{"compound": "In2AlNSb2", "space_group": "P3m1", "method": "GGA-PBEsol", "volume [Å^3/atom]": 25.6}